DFT results

SrPd3Ga9 (space group C2/m) / DFT-r2SCAN / resistivity times mean free path along worst axis 20.4 ×10⁻¹⁶ Ω m²
C13H13AgN2O2S (space group P-1) / r2SCAN+rVV10 / field gradient Vzz (S) 1.96 ×10²¹ V/m² / field gradient's asymmetry (S) 0.23 / quadrupole coupling size (S) 3.28 MHz / highest NQR line (S) 1.66 MHz
Na2BaWF8 (space group P-1, No. 2) / DFT-HSE06 / calculated band gap 2.33 eV
SrPt4B4 (space group I4/m, No. 87) / DFT-r2SCAN / states at the Fermi level 0.21 per eV per atom